Simulation summary

crystal; case; method; net Bader charge on the adsorbate [e]; vacuum level shift on adsorption [eV]
MeOH adsorbed on bare α-Al2O3(0001); associative (non-dissociative) adsorption at 0.73 nm⁻²; r²SCAN+rVV10; 0.01; -0.54